Q: What does r²SCAN give for MgAg₉Zn₂ (space group P4/mmm)?
A: The 4d-projected electron count per Ag site in the occupied bands is 9.9, the occupied Ag 4d band center relative to the Fermi level is -5.06 eV, the 3d-projected electron count per Zn site in the occupied bands is 10 and the occupied Zn 3d band center relative to the Fermi level is -7.70 eV.

Q: What does r²SCAN give for FeCoIr₂Be₂Si₂ (space group P-4m2)?
A: The bare conduction-electron plasma energy Ep is 5.13 eV, the smallest principal value of unscreened ħω_p is 5.03 eV, the lowest bulk plasmon energy is 22.99 eV, the percentage of solar radiation absorbed by an opaque slab is 48 %, the visible transmittance T_vis at a film thickness of 10 nm is 29 % and the hyperbolic window width is 0.00 eV.